AlN(10-10) surface with every topmost Al capped by one NH2 and every topmost N by one H, C atom (bonded to 3 H and Ga; C-Ga 1.98 Å) of intact adsorbed GaMe3, adsorbate coverage of 1.08 per nm² by r²SCAN on r²SCAN+rVV10 geometries => ground-state QTAIM charge of C -0.42 e, Q_Bader of C (final state, incl. core-hole charge) -1.21 e, Bader electrons gained by the adsorbate upon core-hole creation (overestimates the charge transfer) 0.10